DFT results

Y5Au2 [C2/c]; Meep, on r2SCAN; WGP extinction ratio at 248 nm: 17.7 dB; wire grid polarizer transmission (248 nm): 43 %